First-principles data

compound & case & method & surface energy [J/m²] \\
\hline
wolframite-type MgMoO$_4$ (110) surface & 2 O termination above MgMo & r2SCAN & 0.7 \\